Computed values

Formula  Symmetry  Theory  DOS within ~0.2 eV of EF [states/eV per atom]  Voigt–Reuss–Hill shear modulus [GPa]  Isotropic Young's modulus in the Voigt–Reuss–Hill (VRH) scheme [GPa]  c11 [GPa]  c12 [GPa]  c44 [GPa]
Pd7Al  Fm-3m, no. 225  DFT (PBEsol)  1.327  62.06  168.7  248.1  174.8  88.32